K2CdBr2Cl2 (C2/m, No. 12)
functional: LAK
remark: doubtful: it includes the strain energy of another functional's geometry
energy of mixing from K2CdBr4 and K2CdCl4 in the C2/m structure: 5.064 meV/atom